Calculated properties

* OH/H-terminated Si₀.₅Ge₀.₅(100) (OH on Si and H on Ge in each dimer, alternating sides of the row), etch step (*Ge)2(*GeH)Si(OH) + HCl(g) → (*Ge)2(*GeH)SiCl + H2O(g) (HCl replacing OH), attack on the 1.66 Å bond of the Si with pre-reaction bonds to O (1.66 Å) and Ge (2.39, 2.39, 2.46 Å), in a cell of 1.22 nm²: r2SCAN+rVV10 (remark: not checked against measurements; one random arrangement of the alloy) adsorption energy E_ads before reaction (negative = exothermic) -0.46 eV, ΔE (separated reactants → separated products) -0.20 eV, relative energy of the adsorbed product state (separated reactants = 0) -0.65 eV, desorption energy of the gas-phase product 0.44 eV
* HfO₂ (amorphous) contacted on both sides by Ti₃AlC(001), Al atom (bonded to 1 O at 1.85 Å and 7 Ti at 2.85 to 3.22 Å; in the electrode's outer plane) in a stack: LAK ΔSCF on r2SCAN geometries (remark: atoms' shifts narrowly missed their lab check; one small model of the interface; the stack's own moments are left out; the frozen core made Al's shifts 12% off in test molecules) Al 2p core-level shift relative to the mean binding energy inside the electrode 0.71 eV